DFT results

We ran PET-MAD-S 1.6+D3(BJ) (machine-learned potential) on CS2 (space group Cmce, No. 64) (under an applied pressure of 1 GPa) and found that its average volume per atom is 22.3 Å^3/atom.

When Cu2ZnSnS3Se (space group Cc) (+3% biaxial strain in the (001) plane) is calculated with PET-MAD-S 1.6 (machine-learned potential), the strain energy per atom is 11.84 meV atom⁻¹ and the average in-plane normal stress (+ tensile, − compressive) is 3.053 GPa.

We ran DD-RSH-CAM on Fr4HgP2 (space group R-3m) and found that its computed minimum direct energy gap is 1.645 eV.

When ordered In0.8Ga0.2As0.2Sb0.8 (space group Imm2, No. 44) is calculated with PBEsol, the average volume per atom is 32.0 Å^3/atom.

We ran MS1 on InCu7 (space group Fm-3m, No. 225) and found that its average volume per atom is 12.5 Å^3/atom.

We ran WC on GaAgU (space group P6_3/mmc, No. 194) and found that its magnetization M is 0.93 μB per atom.

In experiments on TiZnO3 (R-3), the band gap is 3.1 eV. We ran r2SCANh on ilmenite-type TiZnO3 and found that its computed energy gap is 4.43 eV.

When GaCu4Y5 (space group P4/mmm, No. 123) (+1.2% strain applied along the [001] axis) is calculated with r²SCAN, the average volume per atom is 21.3 Å^3/atom.